Simulation summary

SnC(11-20) surface [No. 166], film 3.5 angstroms in thickness by PBEsol => density of states within about 0.2 eV of the Fermi level 0.526 states/eV per atom